According to DD-PBE0 on HSE06 geometries, the (Sn$_{\mathrm{In}}$ + v$_{\mathrm{In}}$) complex in InGaZnO$_4$ (space group P2/m) (Ga and Zn ordered in rows, charge -1, spin 1/2, on the In site with 6 O at a mean 2.19 Å and the In site with 6 O at a mean 2.19 Å, about C1 symmetry, nucleus: In with 6 O at 2.09 to 2.26 Å, 2.23 Å from the atom with the most spin) (remark: the isotropic part lacks core polarization) has an A$_{iso}$(¹¹⁵In) of -77.0 MHz and an anisotropic ¹¹⁵In hyperfine interaction constant b (A∥ = a + 2b) of -2.13 MHz.